a (10-11) grain boundary in Ru with O in hole 1 by PET-MAD (a learned potential) => grain boundary segregation energy per defect -1.12 eV, grain boundary energy (GBE) -0.96 J/m2, volume expansion per unit boundary area 0.573 angstrom
(21$\bar{3}$0) ruthenium grain boundary containing an interstitial sulfur impurity in cavity 1 by LDA (Quantum ESPRESSO, on a learned potential's structure) => grain boundary segregation energy per defect -2.89 eV, grain boundary energy (GBE) 0.55 J/m2
Mo Σ5(210) grain boundary with S at interstitial site 1 by LDA (Quantum ESPRESSO, on a learned potential's structure, mesh ang: 31) => grain boundary segregation energy per defect -2.50 eV, grain boundary energy (GBE) 0.34 J/m2
Σ3(111) GB in Mo with a vacancy at its large-volume site by r2SCAN (VASP, on a learned potential's structure, coarse mesh) => grain boundary segregation energy per defect -3.07 eV
Cu Σ3(112) grain boundary with O at interstitial site 3 (2-fold supercell) by r2SCAN (VASP, on a learned potential's structure, cutoff ev: 450, mesh ang: 40) => grain boundary segregation energy per defect -0.88 eV
a Σ5 twist (100) grain boundary in Cu with its roomy atom taken out by HSE06 (our DFT code, on a learned potential's structure, coarse mesh) => grain boundary segregation energy per defect -0.846 eV, grain boundary energy (GBE) 0.944 J/m2
Σ9(114) W grain boundary with O segregated to interstitial position 1 in a supercell of 2 GB unit cells by PET-MAD (a learned potential) => grain boundary segregation energy per defect -2.67 eV, grain boundary energy (GBE) 1.41 J/m2, volume expansion per unit boundary area 0.373 angstrom
(11$\bar{2}$1) ruthenium grain boundary containing an interstitial carbon impurity in cavity 2 by r2SCAN (our DFT code, on a learned potential's structure, mesh ang: 32) => grain boundary segregation energy per defect -0.53 eV, grain boundary energy (GBE) 0.63 J/m2
Cu Σ13(510) GB with the atom at its large-volume site removed and the atom at its small-volume site replaced by S by DFT-r2SCAN => grain boundary segregation energy per defect -0.44 eV, volume expansion per unit boundary area 1.13 angstrom, specific grain boundary resistance 0.532 fΩ m²
a Σ3 twist (110) grain boundary in Mo with O for its roomy atom by DFT-r2SCAN => grain boundary segregation energy per defect -0.9 eV, grain boundary energy (GBE) 0.0100 J/m2, volume expansion per unit boundary area 0.689 angstrom
a Σ13(134) grain boundary in W with H in hole 2 by HSE06 (our DFT code, on a learned potential's structure, coarse mesh) => grain boundary segregation energy per defect -0.95 eV, grain boundary energy (GBE) 2.12 J/m2
Ru (10$\bar{1}$5) grain boundary with interstitial C at sites 1 and 3 and substitutional O at the tight site by r2SCAN (our DFT code, on a learned potential's structure, grain ang: 15, mesh ang: 48, relaxed ang: 10) => grain boundary segregation energy per defect -1.40 eV
Ir Σ5(210) GB with interstitial Si (site 1) and interstitial B (site 2) in a 2× supercell by DFT-r2SCAN => grain boundary segregation energy per defect -1.27 eV, volume expansion per unit boundary area 0.766 angstrom
a Σ13(134) grain boundary in Rh with S in hole 3 by PET-MAD (a learned potential, grain ang: 18, relaxed ang: 12) => grain boundary segregation energy per defect -2.37 eV, volume expansion per unit boundary area 0.593 angstrom
Σ = 13 (510) tungsten grain boundary with P inserted into interstice 1 by PET-MAD (a learned potential) => grain boundary segregation energy per defect -3.39 eV, grain boundary energy (GBE) 0.1 J/m2, volume expansion per unit boundary area 0.516 angstrom
Cl-doped Ir Σ5(210) grain boundary (substitution at the loose site) by r2SCAN (our DFT code, on a learned potential's structure, mesh ang: 32) => grain boundary segregation energy per defect -2.29 eV